Computed values

r2SCAN+rVV10 run on YGeSbTe4 (Pnma), temperature: 300 finished: phonon thermal conductivity along the c axis at room temperature from r2SCAN Boltzmann transport calculations = 0.72 W/(m K)